Simulation summary

Within optB88-vdW//rev-vdW-DF2, the reaction Ni(acac)2* → Ni(acac)* + acac* on Al/Ni-terminated NiAl(110) precovered with 11.0 H per nm² (1.64 nm² cell, acac: acetylacetonate) (remark: the same calculation in rev-vdW-DF2 missed its lab check on clean surfaces' barriers; the saddle has no imaginary mode on a rigid slab; DFT didn't follow the whole path; the saddle is mainly another motion than the bond's breaking) is found to have an activation energy from the adsorbed reactant of 0.36 eV and a transition-state energy relative to the gas-phase reactant of -1.67 eV.

Within r2SCAN, an In atom (bonded to 5 O; 2.91 Å from the defect) at an O vacancy (charge +2; the missing O was bonded to 2 In and 1 Ga; nearest metals Ga at 2.2 Å, In at 2.5 Å, Ga at 2.5 Å, In at 2.9 Å and In at 3.5 Å) in amorphous indium-gallium oxide (1:2 In:Ga) (remark: not checked against measurements; a learned potential made the glass; without the cell's charged background, about 0.2 eV higher per unit of positive charge; with the core hole its sign may differ) is found to have an In 1s binding energy shift without final-state effects, relative to the In average in the defect-free film of 0.28 eV and a defect-induced initial-state shift in the In 1s binding energy of the same atom of 0.40 eV.

thermal ALD of Mo on Mo(110) from Mo(CO)6, then H2O (doses: 10 Pa for 2 s then 100 Pa for 10 s, with 5 s purges) was studied in a mean-field microkinetic model on r2SCAN+rVV10//rev-vdW-DF2 (worse than guessing on published processes) (remark: this model missed its lab check; the model has no sink for the precursor's carbon, so any that stays limits growth; saturation is unsure, as dense layers rebuild the surface; unlimited, CVD-like growth from an endless supply of gas, with solid C favoured), where its net growth per cycle (GPC) of Mo at 200 °C equals 4.2 atoms/nm².

Within r2SCAN, germanium incorporated on the lanthanum sublattice in hexagonal La2O3 (space group P-3m1, No. 164) (total magnetic moment 0 μB for q = -1 and 1 μB for q = -2) (remark: one charge is never the lowest (negative U); one vibration describes it poorly; from an extrapolated curve; such values missed their lab check) is found to have a Huang–Rhys S of the final charge state -2 after a vertical transition at the geometry of charge state -1 of 77.

Within r2SCAN+rVV10, carbon-doped polar orthorhombic HfO2 (space group Pca2_1), C on 3.12% of anion sites, compensating V_O on 3.12% of O sites (fully relaxed Hf32C2O60 supercell) (remark: not checked against measurements) is found to have an orientationally averaged ε∞ of 5.31.

An O atom (bonded to C) of intact adsorbed CO on AlN(0001) with 3/4 ML of F (1 ML = one per top-layer Al atom) (adsorbate coverage of 1.00 per nm²) was studied in r2SCAN on r2SCAN+rVV10 geometries (remark: the slab has an unscreened polarization field; a bond of the surface opens), where its ground-state QTAIM charge of O equals -1.02 e.

Within DD-PBE0 on HSE06 geometries, technetium incorporated on the indium sublattice in bixbyite In2O3 (space group Ia-3, No. 206) (charge +2, spin 1, on the In site with 6 O at a mean 2.19 Å, about C2 symmetry, nucleus: Tc with 6 O at 1.90 to 2.13 Å, part of the defect and with the most spin) is found to have an atomic spin population (Voronoi partitioning) of 1.561 electrons.

aqueous Ge–O bond hydrolysis in the SiGe oxide cluster model Ge(OH)3-OSiH3 (associative route in pure H₂O, 2 explicit waters in addition to the reactants) was studied in LC-ωPBE-D3(BJ)/SMD//B3LYP-D4 (remark: this method missed its lab check), where its Gibbs free energy of association of the separated reactants into the reactant complex at 25 °C equals 21.2 kJ/mol, its ΔG of the first intermediate (adduct) vs. separated reactants at 25 °C equals 34.5 kJ/mol, its Gibbs free energy of the second intermediate (adduct) relative to the separated reactants at 25 °C equals 64.1 kJ/mol, its relative free energy of TS3 (2 H transfers, 25 °C, isolated reactants = 0) equals 64.5 kJ/mol, its ΔG(INT3, adduct) vs. separated reactants at 25 °C equals 49.9 kJ/mol and its ΔG of the product complex vs. separated reactants (25 °C) equals 27.9 kJ/mol.